Calculated properties

H-passivated Si0.5Ge0.5(100)-2×1 (one H on every dimer atom) after an uptake of 4.9 HF/nm², recoil ejection of GeH2SiF3 from the surface, center-of-mass impulse on GeH2SiF3 along the outward normal, with its Ge atom 1.66 Å below the highest atom and 1 Ge-Si bond to the substrate, cell area 1.22 nm², T = 0 K / r2SCAN molecular dynamics (remark: not checked against measurements) / estimated residual outward kinetic energy of GeH2SiF3 after escape, for a recoil energy of 4.755 eV: 0.07 eV / estimated residual outward kinetic energy of GeH2SiF3 after escape, for a recoil energy of 5.017 eV: 0.41 eV / estimated residual outward kinetic energy of GeH2SiF3 after escape, for a recoil energy of 5.293 eV: 0.76 eV
HCOOH* on dmpd-precovered Ru(10-15) (1.2 dmpd/nm²), 1.69 nm² cell, dmpd: 2,4-dimethylpentadienyl / RPBE//rev-vdW-DF2 (remark: the same calculation in rev-vdW-DF2 missed its lab check on clean surfaces) / adsorbate binding energy (negative = attractive): -0.43 eV
the reaction MoO2Br2* → MoOBr2* + O* on Mo(321) precovered with 7.2 CO per nm², 1.11 nm² cell / optB88-vdW//rev-vdW-DF2 (remark: the same calculation in rev-vdW-DF2 missed its lab check on clean surfaces' barriers; the layer rearranges into a higher form than its reference, and a lower one may exist) / apparent activation energy relative to the gas-phase reactant: -4.01 eV / TS energy shift, covered minus clean surface, gas-referenced: 2.15 eV
bare β-Si3N4(0001), Cl atom (in Cl3Si; bonded to Si; one of 3 alike) of the adsorbed product of the step SiCl3* → SiCl2* + Cl* (earlier: Si2Cl6 dissociates at its bond to SiCl3; SiCl3 = trichlorosilyl), coverage 0.67 per nm² / PBEsol ΔSCF on r2SCAN+rVV10 geometries (remark: its lab check passed, but had no case like this; the surface is metastable, as it has a lower form; the product may have lower forms) / Cl 2p3/2 BE (vs. E_vac of the adsorbate-free surface, one-point calibration to experiment): 204.59 eV